Simulation summary

At the PBE0-D3(BJ)//ωB97X-D3(BJ) level, gaseous Rh(SiH3)Cl2 shows a S–T gap (E_singlet − E_triplet) of 21.9 kJ/mol.

At the RPA+rSE@PBEsol//r2SCAN+rVV10 level, NH3 on a fluorinated rutile TiO2(110) slab with 5.2 terminal and 5.2 bridging F per square nanometre (molecular adsorbate, areal density 0.87 nm⁻²) (remark: not checked against measurements; depends on the slab's thickness; the surface is metastable, as it has a lower form) shows an adsorption energy (negative if bound) of -0.77 eV.

At the r2SCAN on r2SCAN+rVV10 geometries level, a Ti atom (in Cl3Ti; bonded to 3 Cl, and to 4 Si and 3 Co of the surface) of reacted TiCl4 (split into Cl3Ti (on Co and Si) and Cl (on Co and Si)) on clean Si-Co-Si trilayer-terminated CoSi2(111) (adsorbed at an areal density of 0.91/nm²) (remark: other products may be lower) shows a ground-state q_Bader(Ti) of 1.64 e, a final-state partial charge on Ti from Bader analysis, including the charge of the core hole of 1.25 e and a number of electrons gained by the adsorbate on core-hole formation from Bader analysis, which overestimates the charge transfer of 1.31.

According to scalar-relativistic r2SCAN, an isolated pair of neutral P and K atoms (lowest electronic state found, the interaction energy over the bare nuclei's repulsion) (remark: not checked against measurements) has a Coulomb screening function at an internuclear distance of 1 Å of 0.0202, a Coulomb screening function at an internuclear distance of 1.1 Å of 0.0143, a Coulomb screening function at an internuclear distance of 1.2 Å of 0.0100, a Coulomb screening function at an internuclear distance of 1.3 Å of 0.00709, a Coulomb screening function at an internuclear distance of 1.4 Å of 0.00506 and a Coulomb screening function at an internuclear distance of 1.5 Å of 0.00366.

At the r2SCAN meta-GGA level, substitutional Zn adjacent to substitutional S in c-Si (charge state 0) (remark: such values missed their lab check; one k-point can split like atoms by about 0.3 eV; the frozen core may make Si's shifts 10 to 20% too large) shows an initial-state Si 2p core-level binding energy shift relative to the pristine crystal, averaged over 3 atoms at 3.0 Å from the defect center (lower value of 2 inequivalent site types at that distance) of -0.72 eV, an initial-state Si 2p core-level binding energy shift relative to the pristine crystal, averaged over 3 atoms at 3.0 Å from the defect center (higher value of 2 inequivalent site types at that distance) of 1.04 eV, an initial-state E_B(defective) − E_B(pristine) for Si 2p, averaged over 2 atoms 4.0 Å from the defect center of 0.16 eV, an initial-state Si 2p core-level binding energy shift relative to the pristine crystal, averaged over 3 atoms at 4.9 Å from the defect center (lower value of 2 inequivalent site types at that distance) of -0.18 eV and an initial-state Si 2p core-level binding energy shift relative to the pristine crystal, averaged over 3 atoms at 4.9 Å from the defect center (higher value of 2 inequivalent site types at that distance) of 0.18 eV.

According to ωB97M-V//ωB97X-D3(BJ), the gas-phase ion-pair formation e⁻ + RhMeCl → RhCl⁻ + CH3⁺ + e⁻ (remark: not checked against measurements; spin-contaminated) has a thermochemical threshold at 0 K of 10.28 eV.

At the HSE06 hybrid DFT level, interstitial As in ferroelectric LiTaO3 (remark: a lower state may be missing; an unsure finite-size correction; the host's gap is unsure; the guest may have taken a host atom's site; this method missed its lab check) shows a transition level ε(5+/3+) measured from the VBM of 2.75 eV and a transition level ε(5+/3+) measured down from the CBM of 2.74 eV.

At the PBE0-D3(BJ)//ωB97X-D3(BJ) level, the vapor-phase ligand metathesis of SiCl4 with SiH(CH3)3 giving SiHCl3 and SiCl(CH3)3 (remark: not checked against measurements) shows an activation enthalpy at 298 K relative to the separated reactants on the singlet surface of 152.4 kJ/mol.

According to r2SCAN on r2SCAN+rVV10 geometries, a C atom (in C5H5Mg; bonded to H, 2 C and Mg; one of 5 alike) of reacted MgCp2 (split into C5H5Mg (on Cu) and C5H5 (on Cu)) on adsorbate-free Cu(111) (adsorbed at an areal density of 1.14/nm²) (remark: other products may be lower) has a ground-state q_Bader(C) of -0.20 e.

According to r2SCAN on PBEsol geometries, substitutional Bi on the Al site at the 1/2⟨110⟩ 60° dislocation in cubic Al (space group Fm3̄m, cubic) (slip vector 1/2⟨110⟩ on (111), line sense along ⟨110⟩, one defect per 8.5 Å of dislocation length) (remark: this method missed its lab check) has an E_b to the dislocation, positive if attractive of 0.91 eV.

At the r2SCAN+rVV10 + transition-state theory with a kT/h prefactor level, an N dangling bond bonded to two Si, close to the interface of Si3N4 on (001) Si (3.1 Å into the amorphous Si3N4 from interface 1, total charge 0, reaction: N• + H2 → N-H + H) (remark: one path at one site in one model; the products have a lower arrangement; not checked against measurements) shows a common logarithm of the zero-point-corrected back-reaction rate in s⁻¹ at 125 °C of 7.4 and a common logarithm of the zero-point-corrected back-reaction rate in s⁻¹ at 400 °C of 9.9.

According to r2SCAN meta-GGA, Zn at the Ga position in wurtzite GaN (space group P63mc, no. 186) has a number of unpaired electrons per defect of charge 0 of 1 and a number of unpaired electrons per defect of charge -1 of 0.0.

At the r2SCAN+rVV10 level, a freestanding HfO2 membrane with (001) faces and 6 cation layers, derived from the polar oIII polymorph (Pca2_1) (polar axis c, 1×2 cell, with 2 × (OH⁻ added on the positive face and H⁺ added on the negative face), doped with 1 Ta for Hf and 1 N for O per 52 Å² cell, dopants in the outermost cation layer at the polarization's negative face) (remark: not checked against measurements; includes a lasting rearrangement of the host; sensitive to the arrangement of H; the k-mesh can miss a band edge) shows an ionization potential (IP) on the positive-polarization side of 6.86 eV, an ionization energy of the negative polar surface of 7.28 eV, a depth of the conduction band minimum below the vacuum level of the positive polar face of 2.40 eV, an electron affinity χ of the negatively poled surface of 2.83 eV and a calculated E_g (counting any surface states) of 4.5 eV.

At the optB88-vdW//rev-vdW-DF2 level, Co/Si-terminated CoSi(100) with adsorbed CH3C(CH2)N (remark: the same calculation in rev-vdW-DF2 missed its lab check) shows a formation energy relative to CH4(g), NH3(g) and H2(g) of 2.46 eV.

According to HSE06 on r2SCAN geometries, a Zn atom (with a share of the trapped electrons; neighbours O at 1.97, 1.97 and 2.03 Å; nearest metal In at 2.56 Å; 4.59 Å from the defect) at interstitial H (charge -1; as a hydroxyl; nearest metals Zn at 2.7 Å, In at 2.8 Å, In at 2.8 Å, In at 2.8 Å and Zn at 2.9 Å) in a-InGaZnO (In:Ga:Zn = 5:1:3) (remark: such values missed their lab check; a learned potential made the glass; it may ionize in a larger cell; metals trap two of the electrons, and in HSE06 such forms are almost never as stable as charge +1; includes a lasting rearrangement of the glass) has a QCC C_Q for Zn-67 of 18.6 MHz and a quadrupole asymmetry parameter η of 0.08.

At the rev-vdW-DF2 level, Co(C2H5)Cl_ads on cobalt (0001) shows a sum of net atomic Bader charges over the adsorbate of -0.39 e, a Δφ on adsorption at 0.85 nm² per adsorbate of -0.54 eV and a highest harmonic vibrational frequency of the adsorbate of 2979 cm^-1.

According to LAK ΔSCF on r2SCAN geometries, an O atom (bonded to 2 Zr at 2.02 to 2.04 Å and 1 W at 2.17 Å; 2.7 Å from the defect's centre; 2.1 Å into the orthorhombic Hf0.5Zr0.5O2 from the electrode's outer plane that the polarization points towards) at Cl on O's site (1.5 Å into the orthorhombic Hf0.5Zr0.5O2 from the electrode's outer plane that the polarization points towards) in a stack of slab of orthorhombic Hf0.5Zr0.5O2 between the (001) faces of two tungsten electrodes, with a further 6.0 O atoms per square nanometre (remark: atoms' shifts narrowly missed their lab check; one small model of the interface; the stack has a lower, rebuilt form; includes a wider rearrangement of the stack) has a defect-induced shift in the O 1s binding energy of the same atom of 0.44 eV.

At the harmonic transition-state theory on r2SCAN+rVV10//rev-vdW-DF2 level, the splitting of adsorbed SiO into oxygen and silicon adatoms on the aluminum-terminated (110) face of gamma-phase TiAl (remark: the same calculation in rev-vdW-DF2 missed its lab check on barriers; the saddle has no imaginary mode on a rigid slab; the slab's lower magnetic state isn't used) shows a log10 of the forward rate constant in s⁻¹ at 200 °C of 12.4, a log10 of the forward rate constant in s⁻¹ at 300 °C of 12.5, a log10 of the forward rate constant in s⁻¹ at 400 °C of 12.5, a log10 k_b (s⁻¹ per site, unit coverages) at 300 °C of 6.0 and a log10 of the reactive sticking probability at 300 °C of 0.0.

At the harmonic transition-state theory on RPBE//rev-vdW-DF2 level, the dissociation of adsorbed CH3C(CH2)N into adsorbed CH3C(CH)N and H on W(110) shows a log10 of the forward rate constant in s⁻¹ at 200 °C of 10.2, a log10 of the forward rate constant in s⁻¹ at 300 °C of 10.7, a log10 of the forward rate constant in s⁻¹ at 400 °C of 11.1 and a log10 k_b (s⁻¹ per site, unit coverages) at 300 °C of 5.0.

At the scalar-relativistic PBE0 level, an isolated pair of neutral V and Rb atoms (lowest electronic state found, head-on collision, by centre-of-mass energy) (remark: not checked against measurements) shows a closest-approach distance at 1 eV of 2.248 Å, a closest-approach distance at 3 eV of 1.940 Å, a closest-approach distance at 10 eV of 1.629 Å, a closest-approach distance at 30 eV of 1.352 Å, a closest-approach distance at 100 eV of 1.057 Å and a closest-approach distance at 300 eV of 0.810 Å.

At the r2SCAN meta-GGA level, tungsten at the coincidence interface of rhodium (111) with silicon-terminated 3C-SiC(111) (1 solute per 0.75 nm², 4:3 surface unit cell match, twist angle 30°, SiC strain 0.7% and 0.7%) (remark: this method missed its lab check; an idealized interface, with no sites tried inside the SiC; the conductor would break within itself first) shows a Rice-Wang change in cleavage work per impurity atom (negative when embrittling), impurity left on the Rh side of the cleaved interface of -0.30 eV and a ΔW_sep (solute on the Rh fracture surface) of -0.06 J/m2.

According to B2GP-PLYP-D3(BJ)//ωB97X-D3(BJ), the gas-phase dissociative ionization e⁻ + Ni(CO)3(NCMe) → Ni(CO)3 + MeCN⁺ + 2 e⁻ (NCMe: acetonitrile) (remark: not checked against measurements; the double hybrid and the other functionals disagree) has a thermochemical threshold at 0 K of 13.20 eV.

According to r2SCAN meta-GGA, polar o-HfO2 co-doped on the cation sublattice with Y (6.25%) and Ta (6.25%) (fully relaxed (zero stress), one Hf28Y2Ta2O64 SQS realization, single ferroelectric domain, Voigt axes 1 ∥ long lattice vector and 3 ∥ P counted from fluorite) (remark: not checked against measurements) has a piezoelectric stress coefficient e33 of -1.31 C/m2, a piezoelectric stress coefficient e31 of -1.93 C/m2, a piezoelectric stress coefficient e32 of -1.47 C/m2, a piezoelectric stress coefficient e15 of -0.29 C/m2 and a piezoelectric stress coefficient e24 of 0.66 C/m2.

According to r2SCAN-D4//ωB97X-D3(BJ), the reaction MoH(CO)5(g) + e⁻ → MoH(CO)4⁻(g) + CO(g) (remark: not checked against measurements) has a thermochemical threshold at 0 K of -1.51 eV.

At the r2SCAN on HSE06 geometries level, O on N's site in wurtzite AlN (space group P63mc) (charge 0, spin 1/2, about Cs symmetry, nucleus: Al with 4 N at 1.89 to 1.92 Å, 2.95 Å from the atom with the most spin) (remark: this charge is never the stable one) shows a ²⁷Al nuclear quadrupole coupling constant (NQCC) of -2.44 MHz and a local spin population from Voronoi analysis of 0.054 electrons.

At the r2SCAN meta-GGA level, an O atom (bonded to 2 In, 1 Ga and 1 Zn; 3.41 Å from the defect) at an O vacancy holding one H (charge -1; as H on metal; the missing O was bonded to 1 Ga and 3 Zn; nearest metals Zn at 2.0 Å, Ga at 2.0 Å, In at 2.1 Å, Zn at 2.8 Å and Ga at 2.9 Å) in melt-quenched amorphous InGaZnO4 (quench rate 3 K/ps) (remark: not checked against measurements; a learned potential made the glass; metals trap two of the electrons, and in HSE06 such forms are almost never as stable as charge +1; without the cell's charged background, about 0.2 eV higher per unit of positive charge; with the core hole its sign may differ) shows an initial-state O 1s core-level binding energy shift relative to the O average in the defect-free film of -0.17 eV and an initial-state O 1s core-level binding energy shift relative to the same atom in the defect-free structure of 0.06 eV.

At the ωB97M-V//PBE0-D3(BJ) level, the gas-phase reaction Zr(NEtMe)4 + H2O → Zr(NEtMe)3(OH) + HNEtMe (remark: not checked against measurements; the reactants first form a complex; the barrier from the reactants' complex may be much higher) shows a ΔH‡ (298 K), one step, relative to separated reactants of -30.3 kJ/mol, an activation Gibbs energy ΔG‡ at 298 K and 1 bar for a single step, with separated reactants as the zero of energy of 18 kJ/mol, an activation Gibbs energy ΔG‡ at 500 K and 1 bar for a single step, with separated reactants as the zero of energy of 51 kJ/mol and an activation Gibbs energy ΔG‡ at 700 K and 1 bar for a single step, with separated reactants as the zero of energy of 84 kJ/mol.

According to HSE06 on r2SCAN+rVV10 geometries, a periodic (111) heterostructure of alternating B1-phase MgO and BeO layers (alternating blocks of 4 and 2 cation layers, unstressed cell, SG P1) (remark: not checked against measurements; the rock-salt cell is partly reconstructed; functionals give different space groups) has a calculated E_g of 6.1 eV.

According to DD-PBE0, N_O in amorphous Ga-Zn oxide (Ga:Zn = 2:1) (O site originally coordinated by two Ga at 1.82 and 1.84 Å and one Zn at 1.95 Å) (remark: a learned potential made the glass; not checked against measurements, and a related check on crystals missed; one site in one model) has an O vacancy filling energy relative to ½N2 (q = 0 empty, q = -1 filled, E_F at the CBM, negative if exothermic) of -0.84 eV and an O vacancy filling energy relative to ½N2 (q = +2 empty, q = -1 filled, E_F at the CBM, negative if exothermic) of -3.01 eV.

At the RPBE on r2SCAN geometries level, substitutional Zr on the Ru site at the maximum of the generalized stacking fault energy (GSFE) curve for 1/3[1-100] slip on the (0001) plane in Ru (space group P63/mmc, no. 194) (remark: not checked against measurements; the reference site may not be converged) shows an E_seg at the site nearest the fault plane, negative for binding of -0.649 eV.

According to RPBE//rev-vdW-DF2, an adlayer of NH2 on the Al-terminated (110) surface of Al3Ti (slab cell with a surface area of 1.4 nm²) (remark: not checked against measurements; the surface itself rearranges; at best metastable in rev-vdW-DF2; may be far too high, as forms that rebuild the surface were set aside) has an average formation energy per adsorbate with respect to NH3 and H2 gases, 14.3 adsorbates/nm² of 0.06 eV.

At the r2SCAN on r2SCAN+rVV10 geometries level, the reaction Si-O + H2O → Si-OH + H-O of one molecule with one Si-O bond in FSG (SiOF) with 7 at.% F (modeled as Si36F8O68) (one representative site, d(Si–O) = 1.63 Å, ∠Si–O–Si = 130°, attacked Si bound to 4 O, leaving O to 2 Si) (remark: barely checked against measurements; the glass is a bond-switching model; probably about 0.2 eV too low, to judge by coupled cluster on molecules) shows an energy of the transition state with respect to the separated reactants (free molecule and glass) of 1.53 eV and a ΔE‡ relative to the molecule's lowest minimum beside the bond of 1.08 eV.